Simulation summary

Formula; Case; Functional; Remark; Result
an isolated pair of neutral K and W atoms; lowest electronic state found, spin-unrestricted; scalar-relativistic r2SCAN; -; "net number of unpaired spins (0.7 Å apart) 1; net number of unpaired spins (0.8 Å apart) 1; net number of unpaired spins (0.9 Å apart) 3; net number of unpaired spins (1 Å apart) 1; net number of unpaired spins (1.1 Å apart) 1; net number of unpaired spins (1.2 Å apart) 3"
bare alpha-Al₂O₃ (0001); "C atom (bonded to 3 H and C; one of 4 alike) of intact adsorbed SiH3(NiPr2), coverage 0.73 per nm²"; r2SCAN on r2SCAN+rVV10 geometries; at best metastable, as a reacted form is lower; "Bader charge of C (ground state) -0.01 e; Bader charge of C (with the core hole, counting its charge) -1.11 e; adsorbate's gain of Bader electrons with the core hole (which overstates the charge transfer) 0.08; range of the initial-state C 1s shifts over the like atoms (highest less lowest) 0.31 eV"
monoclinic zirconium oxide; Fe replacing Zr (FeZr), charge +2, spin 3, about C1 symmetry, nucleus: Fe with 6 O at 1.80 to 2.21 Å, part of the defect and with the most spin; PBEsol on HSE06 geometries; "transition-metal guests' couplings missed their lab check; not a gapped ground state in this method; the orbital term is left out, and may be large"; "isotropic ⁵⁷Fe hyperfine coupling a -7.39 MHz; axial ⁵⁷Fe hyperfine coupling b (A∥ = a + 2b) 2.53 MHz"
Ta₂O₅ in the amorphous state; reaction Ta-O + NH3 → Ta-NH2 + H-O of one molecule with one Ta-O bond, at one 2.04 Å bond picked for a low transition state, with the attacked Ta bonded to 6 O, and the leaving O to 2 Ta at an angle of 110° to the bond; r2SCAN+rVV10; "this method missed its lab check on reaction energies; a learned potential made the glass; other bonds change too; the search is unsure in glasses with a metal; the attacked bond doesn't fully break"; reaction energy (from the free gas and the empty glass, negative if favourable) -0.08 eV